First-principles data

NaAg₃ZrSe₄ [P-43m], -1% biaxial strain in the (111) plane
functional: DFT-LDA
E_strain: 0.521 meV atom⁻¹
half-trace of the in-plane stress tensor (compression negative): -0.320 GPa